low-density amorphous InGaZnO4 (5.24 g/cm³), O atom (bonded to 2 In and 1 Ga; 2.53 Å from the defect) at an O vacancy (charge +2; the missing O was bonded to 2 In and 2 Zn; nearest metals In at 2.4 Å, Zn at 2.4 Å, Zn at 2.5 Å, In at 2.7 Å and Ga at 3.4 Å)
functional: HSE06 on r2SCAN geometries
remark: such values missed their lab check; a learned potential made the glass
nuclear quadrupole coupling constant C_Q of ¹⁷O: 4.64 MHz